Computed values

KBiSe2 (R-3m) | HSE | assured valence-band density of states effective mass at the HSE06 level 10.31 mₑ | me* (HSE06, lightest direction) 0.17 mₑ | effective mass m* of electrons along the axis of largest mass from the HSE06 hybrid functional 1.52 mₑ | min[E_CB2(k) − E_CB1(k)] for k near the CBM (HSE06) 1.71 eV | HSE06 minimum same-k energy spacing from the lowest conduction band to the next near the conduction band minimum (up to 5 eV) 1.71 eV | averaged effective mass of the heavier carrier type with the HSE06 hybrid functional 1.44 mₑ